BaZnF₄ (barium zinc fluoride) (Cmc2₁, orthorhombic) by r²SCAN → static dielectric constant 12.1
LiBF₄ (P2₁, monoclinic) by r²SCAN → static dielectric constant 5.9
RbBiF₆ (rubidium bismuth fluoride) (R-3, rhombohedral) by r²SCAN → static dielectric constant 5.4
CsNaLi₃Cl₅ (cesium sodium lithium chloride) (Pm, monoclinic) by r²SCAN → static dielectric constant 5.7